First-principles data

We ran r²SCAN+rVV10 on F-43m InP(110) on Fm-3m K2Te(110) and found that its interfacial work of separation is 0.57 J m⁻², its minimum interfacial distance is 2.96 Å and its interface dipole is 1.81 eV.
When Ti(0001)/NiGe(011) is calculated with r²SCAN+rVV10 (remark: this method failed its lab check), the interfacial work of separation is 3.82 J m⁻², the min(W_sep, 2γ_metal) is 3.82 J m⁻² and the equilibrium contact angle is 54 deg.